Compound; Space group; System; Functional; Remark; Result; experiment
In2PSb; R-3m; -; WC; -; "electronic density of states near the Fermi level (within about 0.2 eV) 0.469 states/eV per atom; average Fermi velocity 8.094 10⁵ m/s"; -
In2GaAl3N6; Cm; +0.8% uniaxial strain along [010]; PBEsol; -; electron effective mass m* 0.19 mₑ; -
ordered Sn0.5Ge0.5O; P4/nmm, #129; +1.6% biaxial strain in the (001) plane; r2SCAN+rVV10; -; electron effective mass m* 0.27 mₑ; -
Hf2ZrSe6; P-31m, #162; at 6 GPa; PET-MAD-S 1.6+D3(BJ) (machine-learned potential); without LO-TO splitting; highest phonon wavenumber at q = 0 (without LO–TO splitting) 255 cm^-1; -
tetragonal BaTiO3; P4mm; -1% uniaxial strain along [100]; r2SCAN; doubtful; "cell length c 4.138 angstrom; minimum distance from O to its nearest neighbors 1.819 angstrom"; unstrained BaTiO3 (tetragonal, P4mm): a = 3.994, c = 4.022 Å (polycrystal, X-ray diffraction)
IrCoNi2Si4; Pm, #6; +3% biaxial strain in the (001) plane; WC; -; electronic density of states near the Fermi level (within about 0.2 eV) 0.386 states/eV per atom; -
Ag4CuPdIn2; Pmm2, #25; -; SevenNet-0 (machine-learned potential); -; "isotropic shear modulus μ (Hill approximation) 16.21 GPa; Hill-averaged Young's modulus 46.04 GPa; isotropic Poisson ratio (VRH) 0.420; vL (polycrystal) 3.470 km/s; speed of sound (shear waves, polycrystal) 1.290 km/s; Debye temperature from elastic constants 167.3 K"; -
CrMoO6; P4/mmm; -; PBE; -; cell volume per atom 12.9 Å³/atom; -
Al3InGaN5; R3m, #160; -; LDA; -; formation energy per atom -0.93 eV atom⁻¹; -
TaW3S7Se; P3m1, #156; -; GFN1-xTB (tight binding); -; cell volume per atom 17.2 Å³/atom; -
Hf3Co4Ni2Si6; C2/m, #12; -; PET-OMat-S (machine-learned potential); -; lowest zone-center optical phonon frequency (negative if imaginary) 87.44 cm^-1; -
CsCl-type LiPd; Pm-3m, #221; -; r2SCAN; without LO-TO splitting; highest phonon wavenumber at q = 0 (without LO–TO splitting) 384 cm^-1; -
Fe3PtNi3; R3m; -1.2% biaxial strain in the (0001) plane; PBE; -; "electronic density of states near the Fermi level (within about 0.2 eV) 0.921 states/eV per atom; spin polarisation of the electronic states near the Fermi level -62.75 %; maximum site-projected spin moment 2.737 Bohr magnetons; ⟨σ∥⟩ (tension positive) -4.865 GPa"; -
GeHf5N8; I-4, #82; -; PBE; -; cell volume per atom 14.8 Å³/atom; -
ZrAl3-type Pd3Mg; -; -; LDA; -; theoretical band gap 0.00 eV; -
Na4SiO4; P-1, #2; -; PBE+D3; -; theoretical band gap 3.19 eV; -